First-principles data

At the an independent-particle absorption spectrum (r²SCAN, shifted to HSE06's gap) level, monoclinic K$_{3}$CuAu$_{2}$As$_{2}$ (C2/m) (gap: HSE06, wavelength: 589, thickness: 500) shows a computed optical absorption edge minus bandgap of 0.13 eV, a n(589 nm) of 3.59 and a birefringence at 589 nm of 1.075.

According to an independent-particle absorption spectrum (r²SCAN+rVV10, shifted to HSE06's gap), rhombohedral indium monoselenide (gap: HSE06, wavelength: 589, thickness: 500) has a computed optical absorption edge minus bandgap of 0.09 eV, a difference in optical absorption threshold between polarizations of 1.20 eV, an optical absorption coefficient α at 589 nm of 2.62 per μm, a theoretical maximum solar cell efficiency for a film 500 nm thick of 27.6 %, a n(589 nm) of 3.00 and a birefringence at 589 nm of 0.102.